Calculated properties

HSEsol run on zinc-blende MgTe finished: calculated band gap = 3.25 eV [experiment: band gap = 3.4 eV (zincblende, direct, low temperature)]